Calculated properties

[PBEsol] Mo3Ag (Pm-3n): lowest q = 0 optical phonon frequency ν_opt (minus sign if imaginary) = 104.5 cm^-1
[PET-OMAD-S (machine-learned potential)] CuAg (P-6m2): lowest q = 0 optical phonon frequency ν_opt (minus sign if imaginary) = 92.55 cm^-1
[SevenNet-l3i5 (machine-learned potential)] Hf2TiZr6Ag3 (Cmmm), +3% biaxial strain in the (001) plane: lowest q = 0 optical phonon frequency ν_opt (minus sign if imaginary) = 59.52 cm^-1
[CHGNet 0.3.0 (machine-learned potential)] ScFeO3 (Amm2) (remark: not the ground state): lowest q = 0 optical phonon frequency ν_opt (minus sign if imaginary) = 140.8 cm^-1